Computed values

When the (301) face of In$_4$Au$_2$Pr [Pnma, No. 62] is calculated with r²SCAN, the work function Φ is 3.9 eV.

We ran r²SCAN on the (001) surface of Sr3Al2Ge4 [C2/m] and found that its work function Φ is 3.7 eV.

We ran r2SCAN+rVV10 on the (0001) face of Bi$_3$Ba$_5$ [P6$_3$/mcm, No. 193] and found that its work function Φ is 1.7 eV.

We ran r²SCAN on the (010) face of Cu$_2$BS$_3$ [Cmc2$_1$, No. 36] and found that its work function Φ is 5.7 eV.

When the (121) surface of SrAu2O4 [I41/a] is calculated with r²SCAN, the work function Φ is 5.5 eV.

We ran r2SCAN+rVV10 on the (101) face of GaIn$_2$ [I4/mcm, No. 140] and found that its work function Φ is 4.1 eV.

We ran r²SCAN on the (120) surface of Zr6ON2 [Pnnm] and found that its work function Φ is 3.8 eV.

We ran r²SCAN on the (01-12) face of Fe$_6$LiGe$_4$ [R-3m, No. 166] and found that its work function Φ is 4.2 eV.

When the (110) surface of ScHf4TaGe4 [P4/m] is calculated with r²SCAN, the work function Φ is 4.2 eV.

We ran r²SCAN on the (30-32) face of Fe$_6$Ge$_2$Si [P-62m, No. 189] and found that its work function Φ is 4.4 eV.

We ran r²SCAN on the (10-10) face of InTi$_2$N MAX phase and found that its work function Φ is 3.9 eV.

When the (110) surface of Sc3Zn2Al [Cmmm] is calculated with GGA-PBEsol, the work function Φ is 3.6 eV.

We ran r²SCAN on the (210) face of Cr3Si-type HgZr$_3$ and found that its work function Φ is 3.7 eV.

When the (011) face of Mo$_2$WO$_6$ [P2$_1$/c, No. 14] is calculated with r²SCAN, the work function Φ is 4.9 eV.

We ran r2SCAN+rVV10 on the (111) surface of thiospinel CuIr2S4 [Fd-3m] and found that its work function Φ is 5.0 eV.

When the (100) face of Ti$_3$ON$_3$ [I-43m, No. 217] is calculated with r²SCAN, the work function Φ is 3.9 eV.

When the (11-21) face of Bi$_2$Mg$_2$La [P-3m1, No. 164] is calculated with r²SCAN, the work function Φ is 3.5 eV.

When the (21-30) surface of Ni3In [P63/mmc] is calculated with r²SCAN, the work function Φ is 4.3 eV.

We ran r²SCAN on the (001) face of Co$_2$YB$_2$ [I4/mmm, No. 139] (spin-restricted) and found that its work function Φ is 2.2 eV.

When the (001) face of NbTa$_3$B [Cmcm, No. 63] is calculated with r2SCAN+rVV10, the work function Φ is 3.8 eV.

We ran r²SCAN on the (10-12) face of Zr$_4$GeC$_3$ [P6$_3$/mmc, No. 194] and found that its work function Φ is 3.4 eV.

When the (150) surface of HfTi2C [Cmmm] is calculated with r²SCAN, the work function Φ is 3.9 eV.

We ran r²SCAN on the (0001) face of GaNi$_3$Nb$_2$ [P6$_3$/mmc, No. 194] and found that its work function Φ is 4.2 eV.

We ran r2SCAN+rVV10 on the (131) face of W$_2$Si [Fddd, No. 70] and found that its work function Φ is 4.4 eV.